Calculated properties

[r2SCAN + a Boltzmann size-effect model] V2B3 [Cmcm], (001) top surface, current along [100], single crystal with fully diffuse surfaces (remark: not checked against measurements; its bulk resistivity comes from a calculation that missed its lab check): 295 K resistivity of a square nanowire, 5 nm × 5 nm cross-section = 35.8 μΩ cm, 295 K resistivity of a square nanowire, 10 nm × 10 nm cross-section = 24.0 μΩ cm, 295 K resistivity of a square nanowire, 20 nm × 20 nm cross-section = 18.1 μΩ cm
[r2SCAN + a Boltzmann size-effect model] ScGe [Cmcm], (100) top surface, current along [001], single crystal with fully diffuse surfaces (remark: not checked against measurements; its bulk resistivity comes from a calculation that missed its lab check): 295 K resistivity of a square nanowire, 5 nm × 5 nm cross-section = 20.4 μΩ cm, 295 K resistivity of a square nanowire, 10 nm × 10 nm cross-section = 15.7 μΩ cm, 295 K resistivity of a square nanowire, 20 nm × 20 nm cross-section = 13.2 μΩ cm
[r2SCAN + a Boltzmann size-effect model] palladium zinc phosphide (Pd5ZnP) [P4/mmm], (101)-oriented single crystal, current direction [010], completely diffuse boundary scattering at the surfaces (remark: not checked against measurements; its bulk resistivity comes from a calculation that missed its lab check): 295 K resistivity of a square nanowire, 5 nm × 5 nm cross-section = 42.6 μΩ cm, 295 K resistivity of a square nanowire, 10 nm × 10 nm cross-section = 27.6 μΩ cm, 295 K resistivity of a square nanowire, 20 nm × 20 nm cross-section = 20.0 μΩ cm
[r2SCAN + a Boltzmann size-effect model] intermetallic Pd2In3 [P-3m1], (10-10) single crystal, in-plane transport perpendicular to [-12-10], fully diffuse surface scattering (p = 0) (remark: not checked against measurements; its bulk resistivity comes from a calculation that missed its lab check): 295 K resistivity of a square nanowire, 5 nm × 5 nm cross-section = 35.1 μΩ cm, 295 K resistivity of a square nanowire, 10 nm × 10 nm cross-section = 24.8 μΩ cm, 295 K resistivity of a square nanowire, 20 nm × 20 nm cross-section = 18.7 μΩ cm
[r2SCAN + a Boltzmann size-effect model] intermetallic Ag2ScAl [Fm-3m], (110) single crystal, in-plane transport perpendicular to [1-10], fully diffuse surface scattering (p = 0) (remark: not checked against measurements; its bulk resistivity comes from a calculation that missed its lab check): 295 K resistivity of a square nanowire, 5 nm × 5 nm cross-section = 34.1 μΩ cm, 295 K resistivity of a square nanowire, 10 nm × 10 nm cross-section = 25.8 μΩ cm, 295 K resistivity of a square nanowire, 20 nm × 20 nm cross-section = 21.5 μΩ cm
[r2SCAN + a Boltzmann size-effect model] β-Pd3Mg [Pm-3m], monocrystalline, zero surface specularity, mean over crystallographic orientations (remark: not checked against measurements; its bulk resistivity comes from a calculation that missed its lab check): 295 K resistivity of a square nanowire, 5 nm × 5 nm cross-section = 27.5 μΩ cm, 295 K resistivity of a square nanowire, 10 nm × 10 nm cross-section = 18.3 μΩ cm, 295 K resistivity of a square nanowire, 20 nm × 20 nm cross-section = 13.4 μΩ cm, 295 K resistivity of a square nanowire, 50 nm × 50 nm cross-section = 10.3 μΩ cm
[r2SCAN + a Boltzmann size-effect model] tungsten aluminum boride [Cmcm], (010) single crystal, in-plane transport perpendicular to [001], fully diffuse surface scattering (p = 0) (remark: not checked against measurements; its bulk resistivity comes from a calculation that missed its lab check): 295 K resistivity of a square nanowire, 5 nm × 5 nm cross-section = 31.8 μΩ cm, 295 K resistivity of a square nanowire, 10 nm × 10 nm cross-section = 21.9 μΩ cm, 295 K resistivity of a square nanowire, 20 nm × 20 nm cross-section = 16.7 μΩ cm
[r2SCAN + a Boltzmann size-effect model] orthorhombic dinickel silicide, (100) single crystal, in-plane transport perpendicular to [010], fully diffuse surface scattering (p = 0) (remark: not checked against measurements; its bulk resistivity comes from a calculation that missed its lab check): 295 K resistivity of a square nanowire, 5 nm × 5 nm cross-section = 44.1 μΩ cm, 295 K resistivity of a square nanowire, 10 nm × 10 nm cross-section = 31.9 μΩ cm, 295 K resistivity of a square nanowire, 20 nm × 20 nm cross-section = 25.8 μΩ cm